First-principles data

| compound | space group | system | functional | remark | result |
|---|---|---|---|---|---|
| cubic Co3CdN | Pm-3m | - | vdW-DF-cx | doubtful: it includes the strain energy of another functional's geometry | formation enthalpy -0.12 eV atom⁻¹ |
| orthorhombic W2IrPt | Cmmm | - | PET-MAD-S 1.6 (machine-learned potential) | - | wavenumber of the lowest-lying optical phonon at the Brillouin zone centre (negative if imaginary) 43.32 cm⁻¹ |
| rhombohedral CdB2PbO6 | R-3 | - | LDA+U | - | average electron effective mass 0.49 m_0 |
| rhombohedral V3Mo3Ni2 | R32 | - | r2SCAN | doubtful | mean atomic volume 13.4 A^3/atom |
| trigonal Co3NiCu8 | P-3m1 | - | OFR2 | doubtful: it includes the strain energy of another functional's geometry | formation enthalpy 0.08 eV atom⁻¹ |
| orthorhombic Al3P2As | Imm2 | +0.5% biaxial strain in the (100) plane | PBEsol | - | strain-induced change in total energy 0.534 meV/atom; mean biaxial stress (tension positive) 0.823 GPa |
| tetragonal K2MgGeS4 | I-42m | - | vdW-DF2 | doubtful | hole effective mass (harmonic mean over directions) 1.581 m_0 |
| Ga3NPAs | Imm2 | on the lattice of Al3NPAs | PBEsol | without LO-TO splitting | highest phonon wavenumber at q = 0 (without LO–TO splitting) 460 cm⁻¹ |
| rhombohedral ordered AlP0.5Sb0.5 | R3m | - | MS1 | - | mean atomic volume 25.0 A^3/atom |
| BaSr2CoSi2O8 | P-3m1 | - | rigid-ion Morse (force field) | without LO-TO splitting | highest phonon wavenumber at q = 0 (without LO–TO splitting) 932 cm⁻¹ |
| tetragonal LaAuGa3 | I4mm | - | PBEsol | - | bulk resistivity at room temperature 21.2 micro-ohm cm |
| tetragonal KCoO2 | P4/nmm | +2% biaxial strain in the (001) plane, other dimensions held | PBEsol | not the ground state | largest atomic spin magnetic moment 2.663 μB; strain-induced change in total energy 7.132 meV/atom; mean biaxial stress (tension positive) 3.861 GPa |
| ScInAl2N4 | Cm | - | PBEsol | - | hole effective mass (harmonic mean over directions) 0.677 m_0; modulus of rigidity (Hill average) 136.7 GPa; VRH Young's modulus 337.8 GPa; Voigt-Reuss-Hill Poisson ratio ν_VRH 0.236; longitudinal sound speed in the polycrystalline material 8.486 km/s |
| orthorhombic Sr2BeAs2 | Cmc21 | - | r2SCAN | - | wavenumber of the lowest-lying optical phonon at the Brillouin zone centre (negative if imaginary) 66.81 cm⁻¹ |
| monoclinic CdHgZnSe3 | Cc | - | PBEsol | - | formation enthalpy -0.47 eV atom⁻¹ |
| tetragonal ZnInAlSe4 | I-4 | - | PBEsol | - | static k value 10.4 |